RuCp2 adsorbed on bare Si(111), with adatoms and rest atoms (2×2), intact molecule, surface coverage 0.65 nm^-2 | r2SCAN+rVV10 (remark: partly dissociated, with a bond stretched by over 18%) | shortest bond from adsorbate Ru to surface Si 2.27 Å | shortest bond from adsorbate C to surface Si 1.94 Å | largest change in Ru-C bond length on adsorption 1.760 Å | largest change in C-C bond length on adsorption 0.102 Å | largest change in C-H bond length on adsorption 0.022 Å